First-principles data

carbon dioxide (CO2) [Pbcn], pressurized to 1.5 GPa; HSE06+D3; mean electron effective mass 0.71 electron masses
AgZnNbO4 [I-4]; PBEsol; mean electron effective mass 0.61 electron masses
RbPbRhF6 [F-43m], pressurized to 4 GPa; GLLB-SC (remark: doubtful: the differences between the cells may be largely numerical noise or rounding); mean electron effective mass 1.65 electron masses
Li4Sn2S5O [Cm]; HSE06; mean electron effective mass 0.36 electron masses
RaPbCl6 [R-3], cell parameters taken from RaSnCl6; r²SCAN; mean electron effective mass 1.31 electron masses
elemental sulfur (S) [C2/c], +1.5% [010]/[001] shear strain; r²SCAN; mean electron effective mass 0.54 electron masses
SrCF [C2/m], -1.5% biaxial strain in the (001) plane; PBEsol; mean electron effective mass 0.87 electron masses
In2O3 [C2/m], at 10 GPa; PBEsol; mean electron effective mass 0.15 electron masses [measured: In2O3 (cubic, Ia-3) at ambient pressure: electron mass 0.3 m_e]
strontium nitride fluoride (Sr2NF) [Fd-3m]; vdW-DF-cx; mean electron effective mass 0.32 electron masses
ZnHfN2 [I4_1/amd]; TM; mean electron effective mass 0.38 electron masses
γ-TaNO, +1.6% biaxial strain parallel to (100); PBEsol; mean electron effective mass 1.21 electron masses
MgBeSi2As4 [I-4]; HSE06; mean electron effective mass 0.36 electron masses
Pb4Te2SSe [Cm]; sX-LDA; mean electron effective mass 0.42 electron masses
NiPtO4 [P-3m1]; r²SCAN+SOC; mean electron effective mass 1.27 electron masses
InGa6N7 [R3m], -1.5% uniaxial strain along [1-100], other dimensions held; r²SCAN; mean electron effective mass 0.16 electron masses
InGa4AlAs6 [Pmm2]; r²SCAN; mean electron effective mass 0.06 electron masses
Ga4AlAsP4 [Imm2], +2.25% [100]/[010] shear strain; SCAN+rVV10 (remark: doubtful); mean electron effective mass 0.37 electron masses
CdHgS2 [Pna2_1], +0.75% biaxial strain parallel to (001); PBEsol (remark: doubtful: the gap is so narrow that the bands may be inverted); mean electron effective mass 0.04 electron masses
Ni2SiO4 [Fd-3m], -1% uniaxial strain along [111]; r²SCAN; mean electron effective mass 1.54 electron masses
SnGeSSe [Pm], +1.5% [100]/[001] shear strain; HLE16; mean electron effective mass 0.36 electron masses
CdF2 [Pnma]; r²SCAN; mean electron effective mass 0.36 electron masses [measured: CdF2 (Fm-3m): electron mass 0.4 m_e]
dizinc pyrophosphate (Zn2P2O7) [P2_1/c]; PBEsol+U; mean electron effective mass 0.41 electron masses
C8H20Cl4Se2Sn [P2_1/c], pressurized to 1 GPa; SG4; mean electron effective mass 1.77 electron masses
C2CdN2Se2 [P2_1/c]; LDA; mean electron effective mass 0.95 electron masses